Calculated properties

* VZrS4 (#7), (010) face, 6.0 Å film: BLYP electron affinity 5.01 eV